Calculated properties

When C10Br8N2 (P21/c) is calculated with r²SCAN+D3(BJ), the mh* (harmonic average over directions) is 3.640 m_e.

When BaLi4As2 (R-3m) (on the lattice of BaLi4Sb2) is calculated with SCAN+rVV10, the mh* (harmonic average over directions) is 0.392 m_e.

When FePSe (P2₁/c, No. 14) (+0.75% uniaxial deformation along [001]) is calculated with GAM (remark: doubtful: the gap is so narrow that the bands may be inverted), the mh* (harmonic average over directions) is 0.926 m_e.

We ran r²SCAN on MnInAsSe (R3m, No. 160) (remark: not the ground state) and found that its mh* (harmonic average over directions) is 0.127 m_e, its Hill-averaged shear modulus GH is 21.30 GPa, its VRH Young's modulus is 56.65 GPa, its single-crystal elastic constant C11 is 94.35 GPa, its single-crystal elastic constant C12 is 43.18 GPa and its single-crystal elastic constant C13 is 34.41 GPa.

When ZnPb4S4Se (R3m) is calculated with r²SCAN, the mh* (harmonic average over directions) is 0.427 m_e.

We ran PBEsol on ordered Mg₀.₄Zn₀.₆S₀.₂Se₀.₈ (R3m, No. 160) (-3% isotropic strain within the (10-10) plane) and found that its mh* (harmonic average over directions) is 0.361 m_e, its elastic strain energy is 13.53 meV/atom and its average in-plane stress (σxx + σyy)/2 (tensile > 0) is -3.065 GPa.

When Pb4SnSe2Te3 (R-3m) is calculated with r²SCAN (remark: doubtful), the mh* (harmonic average over directions) is 0.110 m_e.

We ran r²SCAN+D3(BJ) on ordered Mg₁.₅Zn₀.₅SnO₃ (P4mm, No. 99) (at 1.5 gigapascals) and found that its mh* (harmonic average over directions) is 1.835 m_e.

When C6H10S2 (P21/c) is calculated with rVV10, the mh* (harmonic average over directions) is 1.338 m_e.

When AgNa₂AsS₄ (Pmn2₁, No. 31) is calculated with mBJ (remark: doubtful), the mh* (harmonic average over directions) is 1.736 m_e.

We ran HSE06+D3(BJ) on C₂H₆Zn (P2₁/c, No. 14) (at 2 gigapascals) (remark: doubtful) and found that its mh* (harmonic average over directions) is 1.802 m_e.

We ran PBEsol on LuSc₂InN₄ (P2/m, No. 10) and found that its mh* (harmonic average over directions) is 0.345 m_e, its Hill-averaged shear modulus GH is 132.6 GPa, its VRH Young's modulus is 324.5 GPa, its Poisson's ratio (Voigt–Reuss–Hill average) is 0.224 and its aggregate compressional wave velocity VP is 7.042 km s⁻¹.